Calculated properties

Compound & System & Theory & C_Q(⁶⁹Ga) [MHz] & Atomic spin population (Voronoi partitioning) [electrons] \\
\hline
GaN & gallium vacancy paired with a fluorine interstitial (V_Ga–F_i), charge -1, spin 1/2, about C1 symmetry, nucleus: Ga with 4 N at 1.91 to 1.96 Å, 1.91 Å from the atom with the most spin & PBEsol on HSE06 geometries & 13.7 & -0.002 \\